DFT results

| formula | case | theory | remark | change in work function after coating, taken as the vacuum-level step with band bending neglected [eV] |
|---|---|---|---|---|
| clean α-Al₂O₃(11̄02) surface | ordered monolayer of the sulfonic acid C18H38O3S (R-SO3H → RSO3* + H*, R = octadecyl, H* on a surface anion), grafting density 4.11 molecules/nm², 1 per simulation cell | optB88-vdW on rev-vdW-DF2 geometries | this kind of calculation missed its lab check; such changes were mostly too negative | -1.15 |